Computed values

## NbWRu2O8 (P2/m, no. 10), ε_biax = +1.6% in the (100) plane
PET-OMat-S (machine-learned potential) results
remark: doubtful: it relaxed to a cell whose proportions differ from the given one's by over 8%
strain energy Es: 4.621 meV per atom
half-trace of the in-plane stress tensor (compression negative): 3.969 GPa

## AlBP2 (P-6m2, no. 187), P = 4.5 GPa
PBE+D3(BJ) results
mean atomic volume: 13.8 Å³/atom

## Pd2Co3 (R-3m, no. 166)
EAM (force field) results
remark: without LO-TO splitting
highest phonon wavenumber at q = 0 (without LO–TO splitting): 276 cm^-1

## MoZrV2Si4 (Pmm2, no. 25), in the unit cell of HfZrV2Si4
TPSS results
calculated band gap: 0.00 eV